crystal	symmetry	method	result
Cd4Te2SeS	I-42m	HSE	calculated bandgap 1.38 eV
orthorhombic CmP₃O₉	C222₁, orthorhombic	r2SCAN shifted to the HSE06 gap	n (E ∥ a, λ = 589 nm) 1.63; b-axis refractive index at 589 nm 1.62; RI at 589 nm (along c) 1.60